We ran PBE+D3 on ordered In0.75Ga0.25Se (P3m1) (ε_[0001] = -1%, uniaxial) (remark: doubtful: the gap is so narrow that the bands may be inverted) and found that its hole effective mass mh* harmonically averaged over directions is 0.095 mₑ.